Simulation summary

Formula, Symmetry, Case, Functional, Remark, Result
ZB GaAs, -, "Ga-site Sc, in the q = 0 charge state", DFT (r2SCAN), -, mean Bader charge on 4 As atoms at 2.6 Å from the defect centre -0.93 e; mean Bader charge on 3 Ga atoms at 4.0 Å from the defect centre 0.67 e; mean Bader charge on 8 Ga atoms at 4.1 Å from the defect centre 0.67 e; mean Bader charge on 4 As atoms at 4.7 Å from the defect centre -0.67 e
acidic hydrolysis of Ge(OH)3-OH at the Ge-O bond by H3O⁺ in aqueous solution, -, "associative attack at 1 molar etchant, with 3 more water molecules included explicitly", ωB97M-V/SMD//B3LYP-D4, "this method missed its lab check; probably too high, as the hydronium must stay beside the bond", electronic energy of the pre-reaction complex with respect to the separated reactants -39.5 kJ mol⁻¹; E_el(TS1) − E_el(separated reactants) for Ge–O bond formation with H transfer -22.8 kJ mol⁻¹; electronic energy of the adduct intermediate relative to the separated reactants -36.1 kJ mol⁻¹; electronic energy of TS2 (Ge-O bond cleavage and H transfer) relative to the separated reactants -21.6 kJ mol⁻¹; E_el(product complex) − E_el(separated reactants) -39.1 kJ mol⁻¹
MoP, P-6m2, Cl at a vacancy trap on the P sublattice, r2SCAN+rVV10 on rescaled r2SCAN geometries, not checked against measurements, log10 of the vacancy concentration per host atom required to trap 50% of the Cl at 100 °C -91.3; log10 of the vacancy concentration per host atom required to trap 50% of the Cl at 400 °C -50.9; log10 of the vacancy concentration per host atom required to trap 50% of the Cl at 800 °C -32.2
hexagonal La2O3, -, "O interstitial, charge 0, at a 6-fold site of O, Ci but nearly C2h symmetry, local vibrational mode: the only one, mainly a stretch of O-O", DFT (r2SCAN), -, proportion of the vibrational mode's kinetic energy localised on the oxygen of the defect 0.50; fraction of the mode's kinetic energy on one O atom 1.45 Å from the defect O atom 0.50; polar angle θ of the displacement relative to c (defect O) 56 deg